Calculated properties

## Tl2Ca2N [P-3m1, trigonal]
DFT (r2SCAN) results
imaginary part of the interband dielectric function at 0.5 eV: 17
imaginary part of the interband dielectric function at 0.75 eV: 16
imaginary part of the interband dielectric function at 1 eV: 16
imaginary part of the interband dielectric function at 1.25 eV: 14
imaginary part of the interband dielectric function at 1.5 eV: 20
imaginary part of the interband dielectric function at 2 eV: 12

## RuNiNb6 [I4/mmm, tetragonal]
DFT (r2SCAN) results
imaginary part of the interband dielectric function at 3 eV: 19
imaginary part of the interband dielectric function at 5 eV: 15

## Pd8Cu [I4/mmm]
DFT (r2SCAN) results
imaginary part of the interband dielectric function at 0.5 eV: 86
imaginary part of the interband dielectric function at 0.75 eV: 54
imaginary part of the interband dielectric function at 1 eV: 44
imaginary part of the interband dielectric function at 1.25 eV: 35
imaginary part of the interband dielectric function at 1.5 eV: 29
imaginary part of the interband dielectric function at 2 eV: 18

## SnCu2P [Pmmn, orthorhombic]
DFT (r2SCAN) results
imaginary part of the interband dielectric function at 0.5 eV: 91
imaginary part of the interband dielectric function at 0.75 eV: 70
imaginary part of the interband dielectric function at 1 eV: 57
imaginary part of the interband dielectric function at 1.25 eV: 47
imaginary part of the interband dielectric function at 1.5 eV: 30
imaginary part of the interband dielectric function at 2 eV: 21